{"formula": "Hg2Zn3S4Se", "sg": "Imm2", "case": "+3% shear strain between [100] and [010]", "xc": "PET-OMAD-S (machine-learned potential)", "strain energy per atom [meV atom⁻¹]": 0.945, "shear stress component [GPa]": 0.444}